{"compound": "La-Zn-Pb compound La5ZnPb3", "space_group": "P6_3/mcm", "system": "+0.8% biaxial strain parallel to (0001)", "method": "r2SCAN+rVV10", "density of states within about 0.4 eV of the Fermi level [states/eV per atom]": 1.015, "energy relative to the unstrained cell [meV/atom]": 1.485, "mean in-plane stress, positive in tension [GPa]": 0.919}
{"compound": "ordered LaTa0.5Nb0.5O4", "space_group": "C2", "system": "-2.25% biaxial strain parallel to (100)", "method": "SevenNet-l3i5 (machine-learned potential)", "energy relative to the unstrained cell [meV/atom]": 7.653, "mean in-plane stress, positive in tension [GPa]": -4.107}
{"compound": "C10H5ClS3", "space_group": "P-1", "method": "r2SCAN+D3(BJ)", "remark": "doubtful", "electron effective mass [m_e]": 3.00}
{"compound": "D022 vanadium trialuminide", "system": "+1.2% [100]/[001] shear strain", "method": "r2SCAN-L", "density of states within about 0.2 eV of the Fermi level [states/eV per atom]": 0.232, "mean Fermi velocity [10⁵ m/s]": 1.985, "energy relative to the unstrained cell [meV/atom]": 0.668, "shear stress [GPa]": 1.383}